Simulation summary

MgInAl2AsSe4 [P1], point defect N_Se by r²SCAN+rVV10, against HSE06's band edges -> N's acceptor level above the valence-band top 0.59 eV, defect's deepest level, from the nearer band edge 0.59 eV